Task: estimate the r2SCAN+rVV10//rev-vdW-DF2 result for the reaction Mo(CH2CHCH2)Cp(CO)2* → Mo(CH2CHCH)Cp(CO)2* + H* on Mo(110) precovered with 4.6 H per nm² (1.75 nm² cell) (remark: the same calculation in rev-vdW-DF2 missed its lab check on clean surfaces' barriers; a bond is so stretched that an adsorbate may be little more than its pieces; an adsorbed state may be short-lived).
Answer: barrier height from the adsorbed reactant to the transition state 0.59 eV

Task: estimate the RPBE//r2SCAN+rVV10 result for the ligand transfer F* + Hhfac → hfac* + HF, which hands hfac to a top La atom (originally bonded to 9 F) on LaF₃(0001) slab (simulation cell with a 1.33 nm² cross-section parallel to the surface) (remark: r2SCAN+rVV10 missed its lab check on barriers; the barrier may be largely the molecule's release from another site; the saddle may be that of another motion).
Answer: Ea from the adsorbed state 0.68 eV, energy of the transition state relative to the isolated reactants 1.10 eV and reverse barrier from the adsorbed products 0.04 eV